Computed values

| crystal | space group | functional | result |
|---|---|---|---|
| tetragonal AlNbTa | I4mm, No. 107 | PET-OMat-S (machine-learned potential) | formation energy -0.16 eV per atom |
| Bi2O3 | R-3c | PET-OMat-S (machine-learned potential) | lowest optical phonon at the zone centre (negative if imaginary) 73.55 cm⁻¹ |